First-principles data

When rhombohedral In2WN2 (R-3m) is calculated with r2SCAN meta-GGA, the ρ is 9.35 g/cm³, the formation energy with respect to competing phases is 150 meV/atom, the cohesive energy is 4.62 eV per atom and the DOS(EF) is 0.49 per eV per atom. We ran r2SCAN+U on NiGeWO6 (P-421m) and found that its E_f is -1.88 eV per atom. When hexagonal CoNi5 (P-62m) (j: 1.0, double counting: fixed, bands: r2scan, kelvin: 600) is calculated with r2SCAN+DMFT at 600 K with J = 1 eV and a fixed double counting, the proportion of states on the magnetic ions at the poorer edge of the DMFT band gap, defined as 0 if the gap is absent or set by a broad band is 0.00 %. We ran r2SCAN+U on monoclinic Cu2ZnMn(AsO4)2 (C2/m) and found that its ρ is 5.47 g/cm³ and its formation energy with respect to competing phases is 34 meV/atom. We ran r2SCAN+rVV10 on orthorhombic KMoO2(PO4) (Fddd) and found that its E_f is -2.35 eV per atom. We ran r2SCAN+rVV10 on triclinic Cu2MoTe5 (P1) and found that its V/N is 26.2 Å^3/atom. We ran r2SCAN+rVV10 on Nb4S5 (R3m) and found that its net magnetic moment μ is 0.00 μ_B/atom. When cubic GeV2O4 (Fd-3m) (start: HSE06) is calculated with spin-polarised G0W0 from HSE06 (with PBEsol+U's spin-orbit coupling added), the SOC-corrected G₀W₀ bandgap (HSE06 starting point) is 2.44 eV, the energy separation between spin-up and spin-down conduction band minima from one-shot GW on HSE06 with spin-orbit interaction is 0.00 eV and the energy of the lowest unoccupied d state above the CBM (G0W0 on HSE06, with SOC) is 0.96 eV. We ran r2SCAN meta-GGA on tetragonal La2NiCuAl6 (I41md) and found that its ρ is 4.80 g/cm³, its cohesive energy is 4.34 eV per atom and its DOS(EF) is 0.386 per eV per atom. We ran r2SCAN+rVV10 on Ba3Mn2As2Te2 (R-3m) and found that its bulk modulus K is 42 GPa. We ran r2SCAN+rVV10 on AgCd2InS4 (Pmn21) and found that its net magnetic moment μ is 0.00 μ_B/atom. We ran r2SCAN+rVV10 on tetragonal La2PdAg2Bi4 (P4/nmm) and found that its E_f is -0.66 eV per atom.